Computed values

Crystal, Symmetry, System, Method, Remark, Result
low-density amorphous InGaZnO₄ (5.24 g/cm³), -, "Zn atom (bonded to 4 O; 2.90 Å from the defect) at an O vacancy holding one H (charge +1; as H on metal; the missing O was bonded to 2 In and 1 Zn; nearest metals In at 2.0 Å, In at 2.1 Å, Zn at 2.2 Å, Zn at 3.1 Å and Ga at 3.2 Å)", r²SCAN, such values missed their lab check; a learned potential made the glass, C_Q(⁶⁷Zn) 26.1 MHz; quadrupole asymmetry parameter η 0.43
OsAl, Pm-3m, "one Cl atom captured by the Os monovacancy, chlorine with 8 Al and 5 Os in its coordination shell", r²SCAN, "rough, from a coarse k-mesh", defect relaxation volume 7.5 Å³
GaN(0001) slab with a mixed top termination of 75% Ga–OH and 25% Ga–H₂O, -, "Mo atom (in ClMoO2; bonded to 2 O and Cl, and to 3 O of the surface) of the adsorbed product of the step O-H* + MoO2Cl2 → O-MoO2Cl* + HCl, coverage 0.95 × 10¹⁴ cm⁻²", PBEsol ΔSCF on r2SCAN+rVV10 geometries, "its lab check passed, but had no case like this; the slab has an unscreened polarization field; the surface is metastable, as it has a lower form; the slab's own field lowers the top's lines by roughly 0.2 eV against the substrate's; its calibration, in a metal, may not carry over; the product may have lower forms; less sure, as electrons probably drifted into a level that the hole pulls down; functionals disagree widely; less sure for a transition metal in a compound", "Mo 3d5/2 binding energy (referenced to the vacuum level of the adsorbate-free surface, calibrated to one measured line) 236.29 eV"
indium(III) arsenide, -, Fe-on-In substitution (Fe_In), HSE, -, "r_min(Fe–As), charge state q = 0 2.46 Å; displacement of Fe from the lattice site in charge state 0 0.04 Å; r_min(Fe–As), charge state q = -1 2.49 Å; displacement of Fe from the lattice site in charge state -1 0.06 Å"